Calculated properties

Calculations on In2Al2As2SbP (Pm) (+1% biaxial strain in the (100) plane) with PET-OMAD-S+D3(BJ) (machine-learned potential) yield an atomic volume of 25.6 Å^3/atom.
With PBE+D3(BJ), we obtain for Cu2MgSe2 (P-4m2) (ε_[100] = +1%, uniaxial) a computed E_g of 0.00 eV.
With r²SCAN, we obtain for a free-standing 2D crystal of HfTeS2 (remark: doubtful: the gap is so narrow that the bands may be crossed or inverted) a computed direct gap E_g,dir of 0.247 eV.
With GGA-PBEsol, we obtain for a sheet of BO2N a lowest Γ-point phonon frequency excluding acoustic modes (imaginary reported as negative) of 207.1 cm-1.
Calculations on a sheet of Hf2Se3S (+0.8% uniaxial strain along a shortest lattice vector) with GGA-PBE yield a harmonic mean of the directional hole effective masses of 0.200 m₀, an elastic strain energy of 0.515 meV atom⁻¹ and a uniaxial stress (tension positive) of 0.549 N/m.
With PET-OMat-S (machine-learned potential), we obtain for GaZn2Mn3 (P4/mmm) (remark: without LO-TO splitting) a top zone-centre optical mode of 243 cm-1.
With revPBE, we obtain for Al2Cu (I4/mmm) a DOS within ~0.2 eV of E_F of 0.342 states/eV per atom and a Fermi-surface average of v_F of 11.42 10⁵ m/s.
Calculations on CuH (P63mc) with GGA-PBEsol yield a S-wave velocity of the polycrystalline material of 2.233 km s⁻¹ and a Debye temperature (elastic) of 379.4 K.
Calculations on W3TaO8 (Pmmm) (-2.25% equibiaxial strain in (100), other strain components zero) with LDA yield a DOS within ~0.4 eV of E_F of 0.389 states/eV per atom.
With HSE03, we obtain for VTiO4 (I-4m2) (relaxed from I-4m2) a magnetization M of 0.17 Bohr magnetons per atom.
Calculations on GaAlAsBi (Pmm2) with PET-MAD-S 1.6 (machine-learned potential) yield a formation enthalpy of -0.21 eV atom⁻¹.
Calculations on Pt5InP (P4/mmm) (+1.5% biaxial strain in the (001) plane) with GGA-PBE yield a computed E_g of 0.00 eV.
With GGA-PBE, we obtain for VCrAs2 (P-3m1) a magnetization M of 0.81 Bohr magnetons per atom.
With r²SCAN, we obtain for LiPOS (P3m1) (on the lattice of LiVOS) a computed direct gap E_g,dir of 1.667 eV.
With GGA-PBE, we obtain for RuZrPb2O6 (I4mm) (remark: doubtful: it includes the strain energy of another functional's geometry) a formation enthalpy of -1.70 eV atom⁻¹.
With HSE06@PBE, we obtain for AlGa7P8 (P3m1) (-1% biaxial strain parallel to (0001)) a computed E_g of 2.07 eV.
With PBE+D3(BJ), we obtain for MoWNb2Se8 (Imm2) an atomic volume of 20.4 Å^3/atom.
With GGA-PBE, we obtain for HfSi5C6 (Pm) an atomic volume of 11.4 Å^3/atom.
Calculations on Cd5S2Se2Te (I-4m2) with GGA-PBEsol yield a harmonic mean of the directional hole effective masses of 0.166 m₀, a VRH shear modulus G of 15.68 GPa, an E_Hill of 42.81 GPa, a second-order elastic constant C11 of 80.70 GPa and a second-order elastic constant C12 of 33.38 GPa.
With GGA-PBE, we obtain for In2Al5P2As5 (R3m) a ρ_calc of 3.908 g/cm³, a mean nearest-neighbour distance of 2.467 Å, a cell length a of 4.092 Å, a unit cell dimension c of 70.43 Å and an avg. NN distance at the In site (4 neighbors) of 2.608 Å.
Calculations on Al2NiCo (P4/mmm) with r²SCAN (remark: without LO-TO splitting) yield a top zone-centre optical mode of 395 cm-1.
Calculations on a sheet of ZnCl2 with PET-MAD-S 1.6 (machine-learned potential) yield a formation enthalpy of -1.35 eV atom⁻¹.
With HSE06@PBE, we obtain for AlB3As4 (Imm2) a computed direct gap E_g,dir of 1.192 eV.
With SCC-DFTB (tight binding), we obtain for open-framework Si (Si24) (-1.5% biaxial strain parallel to (001)) an elastic strain energy of 6.290 meV atom⁻¹ and a mean in-plane stress (negative in compression) of -3.109 GPa.